Task: estimate the HSE06 result for intermetallic PtPd2Zn (Pmmm) (in the unit cell of PtPd2Al).
Answer: density of states within about 0.4 eV of the Fermi energy 0.624 states/eV per atom

Q: What does PBEsol give for Cd3Hg3SeTe5 (Pmm2)?
A: The bulk modulus B_0 is 43 GPa.

Q: What does SevenNet-0 (machine-learned potential) give for Cs3AsO4 (P63)?
A: The bulk modulus B_0 is 10 GPa.

Task: estimate the HSE06 result for CaCuPtSi2 (I-4m2) (-1.2% biaxial strain in the (001) plane) (remark: without LO-TO splitting).
Answer: ω_max(Γ) 402 cm^-1

Task: estimate the HSEsol result for intermetallic SrGa6 (P4/mmm).
Answer: cell volume per atom 20.4 Å3/atom

Q: What does LDA give for intermetallic IrPdCuGa (F-43m) (5 GPa)?
A: The cell volume per atom is 12.7 Å3/atom.

Task: estimate the HSE06 result for Y2CS (R-3m).
Answer: cell volume per atom 18.9 Å3/atom

Q: What does vdW-DF-C09 give for intermetallic MnNi5 (Cmmm)?
A: The density of states within about 0.2 eV of the Fermi energy is 1.213 states/eV per atom, the DOS spin polarization near E_F is -27.88 % and the maximum local spin moment is 3.032 Bohr magnetons.